Simulation summary

Formula  Space group  System  Theory  Remark  Result
ZrIr2Pd  P4/mmm, No. 123  lattice parameters set to ZrIr2Ni values  DFT (PBEsol)  -  frequency of the lowest Γ-point optical mode (negative values denote imaginary frequencies) 149.2 cm⁻¹; ρph(300 K) in the ab plane 7.391 μΩ cm; phonon-limited resistivity along the c axis at room temperature 8.820 μΩ cm; λ 0.243; electron MFP at room temperature 13.37 nm
Cd2Zn2SSe3  P3m1, No. 156  -  r2SCAN meta-GGA  -  conduction-band effective mass 0.13 m_e
VPt5  Cmmm, No. 65  -  DFT (PBEsol)  without LO-TO splitting  top zone-centre optical mode 220 cm⁻¹
NaSr2LaSe4  P2/m, No. 10  (001) biaxial strain, ε∥ = -1.5%, ε⊥ = 0  PET-OMAD-S (machine-learned potential)  -  ΔE vs. the undeformed cell 3.952 meV atom⁻¹; average in-plane stress (tensile positive) -1.525 GPa
PtNiSi2  Pmc21, No. 26  lattice parameters set to CoNiSi2 values  HSE06 hybrid DFT  -  density of states within about 0.2 eV of the Fermi energy 0.165 states/eV per atom
LiCuIn2TeSe3  Cm, No. 8  -  DFT (PBEsol)  -  volume 26.2 Å³ per atom
RbKNaRhH6  P3m1, No. 156  -  HSE06 hybrid DFT  -  calculated direct band gap 4.478 eV
Al2AsSb  P3m1, No. 156  -  MACE-MPA-0 (machine-learned potential)  -  heat of formation -0.29 eV atom⁻¹